Na2CdSiS4 in I-42m by r2SCAN => electron effective mass m* 0.34 m_0
BeCN2(100) in I-4m2, 5.9 Å film by HSE06 => ionization energy 6.85 eV
CsAlSe2(001) in C2/c, 22.2 Å film by HSEsol => ionization energy 5.78 eV
BiIn3Se6 in P21/m by PBEsol => electron effective mass m* 0.25 m_0
HfTa2Ge2(100) in P4/mbm, 10.4 Å film by r2SCAN+SOC => electron work function 4.41 eV
Ag3Au3O4 in R-3m by MACE-MPA-0 (machine-learned potential) => θ_D from the mean sound velocity 145.9 K
V3W2Mo3(100) in Immm, 6.1 Å film by r2SCAN => mean nearest-neighbor separation 2.471 Å, extent of the slab's atomic coordinates along the surface normal 5.069 Å, shortest interatomic contact 2.365 Å
SrMgZn2(11-20) in R-3m, 4.6 Å film by LDA => γ_surf 1.01 J/m^2
TiCuAl(11-20) in P-6m2, 4.2 Å film by HSE06 (remark: doubtful: it includes the strain energy of another functional's geometry) => γ_surf 1.85 J/m^2
Nb2PdAl3(10-10) in P63/mmc, 13.5 Å film by PBEsol => density of states N(E) averaged over approximately E_F ± 0.2 eV 0.601 states/eV per atom
KScSe2(11-20) in R3m, 17.7 Å film by PET-MAD-S 1.6 (machine-learned potential) => γ_surf 0.55 J/m^2
Y3PdCu2 in P4/mmm by r2SCAN+rVV10 => density of states N(E) averaged over approximately E_F ± 0.2 eV 0.685 states/eV per atom
Ta7Ir in Pm-3, neutral missing Ir atom, 32-atom cell by HSE06 => density of states N(E) averaged over approximately E_F ± 0.4 eV 0.703 states/eV per atom
TiRu6Al5 in I4/mmm, neutral missing Ru atom (next to 8 Al), 24-atom cell by r2SCAN => mean outward displacement of first-shell atoms from the defect site -0.004 Å, largest displacement magnitude among host-lattice atoms 0.024 Å
211 MAX phase Ta2AlC, Pb substituting for Al, 1 in 8 by PBEsol => substitutional energy 1.63 eV
ordered PbSe0.5Te0.5 in I41/amd, neutral Se on the Pb site, 32-atom cell by r2SCAN (remark: doubtful: the moment doesn't fit the electron count, so bands are partly filled on this k-mesh) => total spin moment per cell 1 μ_B, maximum spin magnetic moment on a single atom 0.344 μ_B
HfSSe in Cm by BEEF-vdW (remark: doubtful: it includes the strain energy of another functional's geometry) => ΔE_f -1.48 eV/atom
Pt2ZnGa2(100) in P4/mbm, 13.9 Å film by HISS => theoretical band gap E_g 0.00 eV
RuRh2NiAl4 in P4mm by r2SCAN+SOC => density of states N(E) averaged over approximately E_F ± 0.4 eV 0.283 states/eV per atom
As2O3 in P21, sheet, 1 layer by HSE06+D3 => cleavage energy 0.18 J/m^2
Sc4InSnC2(11-20) in P-6m2, 5.0 Å film by AM05 => theoretical band gap E_g 0.00 eV
MgZrIrAl(110) in F-43m, 9.0 Å film by LDA (remark: doubtful: it includes the strain energy of another functional's geometry) => γ_surf 1.80 J/m^2
Pt3Pd3Zn in P63/m, neutral missing Pt atom, 28-atom cell by PBEsol => density of states N(E) averaged over approximately E_F ± 0.4 eV 1.192 states/eV per atom
orthorhombic InS, Be substituting for S, 1 in 16 by PET-OMat-S (machine-learned potential) => substitutional energy 2.81 eV
ordered Sn0.25Si0.25Ge0.5 in P3m1, Bi substituting for Sn (next to 4 Ge), 12.5% Bi by PBEsol => a-axis lattice constant 4.125 Å, c-axis length 13.58 Å, mean distance between the dopant and its 4 nearest neighbours 2.720 Å, relative variation of the volume per atom 0.954 %
HfTaNi6 in P-6m2, Pd substituting for Ni (site 1 of 2), 1 in 18 by HSE06 => substitutional energy -0.30 eV
BaSe2S(100) in P-421m, 10.6 Å film by mTASK => E_vac − E_CBM 3.11 eV
YTaO4 in Pmn21, (100) surface, 10.6 Å film by r2SCAN+SOC (remark: doubtful: the cells may differ in a second way, such as a distortion that only some of them made, so their differences needn't come from the stated change) => ionization energy 5.95 eV
MoCr2 in Fd-3m by r2SCAN => a-axis lattice constant 6.757 Å
ScMnGe(001) in P4/nmm, 13.4 Å film by r2SCAN => magnetization M 1.26 μB per atom
Cd6SSe5 in Cmmm by r2SCAN => a-axis lattice constant 5.650 Å, b-axis lattice constant 16.94 Å, c-axis length 5.650 Å, mass density 6.763 g cm⁻³, mean nearest-neighbor separation 2.794 Å, shortest interatomic contact 2.722 Å
Ga5PAs2Sb2 in I-4m2 by HSEsol => theoretical band gap E_g 0.76 eV